First-principles data

| Crystal | Space group | System | Functional | Result |
|---|---|---|---|---|
| hexagonal scandium zinc aluminum silicide Sc₃ZnAl₃Si₂ | P6̄2m | (101̄0) slab, 11.6 Å film | HISS | DOS within ~0.2 eV of EF 0.224 states/eV per atom |
| hexagonal intermetallic Sc₂CoAl₃ | P6₃/mmc | (101̄0) slab, 13.6 Å film | EV93 | DOS within ~0.2 eV of EF 0.686 states/eV per atom |
| trigonal Pd₂Te₂SeS | P3m1 | 2D sheet, 1 layer | HISS | DOS within ~0.2 eV of EF 0.232 states/eV per atom |
| orthorhombic scandium zirconium nitride Sc₂ZrN₃ | Immm | (001) slab, 4.8 Å film | r²SCAN+D3(BJ) | DOS within ~0.2 eV of EF 0.344 states/eV per atom |
| tetragonal intermetallic PtNi₂CuAl₄ | P4mm | (110) slab, 10.3 Å film | HSE03 | DOS within ~0.2 eV of EF 0.301 states/eV per atom |
| orthorhombic zirconium zinc silicide Zr₂ZnSi | Amm2 | (010) slab, 3.8 Å film | DFT (r2SCAN) | DOS within ~0.2 eV of EF 0.850 states/eV per atom |
| tetragonal intermetallic Sc₅PtIn₄ | P4/mmm | - | r²SCAN+SOC | DOS within ~0.2 eV of EF 0.755 states/eV per atom |
| intermetallic Hf₂Co₂In | - | film, in (100) orientation,, about 7 Å thick (on the ordered crystal's own axes) | hybrid DFT (HSE06) | DOS within ~0.2 eV of EF 0.502 states/eV per atom |
| orthorhombic intermetallic HfNb₁₁ | Cmmm | (010) slab, 13.9 Å film | DFT-PBEsol | DOS within ~0.2 eV of EF 1.384 states/eV per atom |
| tetragonal intermetallic Mg₂Pd | I4/mcm | (100) slab, 9.5 Å film | hybrid DFT (HSE06) | DOS within ~0.2 eV of EF 0.350 states/eV per atom |
| orthorhombic intermetallic La₃Zn₂Ga | Cmmm | (100) slab, 5.2 Å film | DFT (r2SCAN) | DOS within ~0.2 eV of EF 0.930 states/eV per atom |
| Pd5Se | C2/m | - | DFT (r2SCAN) | DOS within ~0.2 eV of EF 0.734 states/eV per atom |
| cubic intermetallic Ta₂VFe | Fm3̄m | (110) slab, 6.5 Å film | DFT (r2SCAN) | DOS within ~0.2 eV of EF 1.177 states/eV per atom |
| hexagonal intermetallic Hf₂Mn₃Ga | P6₃/mmc | (101̄0) slab, 4.2 Å film | hybrid DFT (HSE06) | DOS within ~0.2 eV of EF 0.622 states/eV per atom; spin polarisation of the electronic states near the Fermi level 11.03 %; largest single-site spin moment (m_max) 4.321 μB |
| rhombohedral intermetallic Y₃Sc₂ | R3̄m | (112̄0) slab, 6.8 Å film | HSEsol | DOS within ~0.2 eV of EF 1.492 states/eV per atom |
| monoclinic intermetallic Sc₅Co₂ | C2/c | (001) slab, 6.3 Å film | DFT (r2SCAN) | DOS within ~0.2 eV of EF 1.029 states/eV per atom |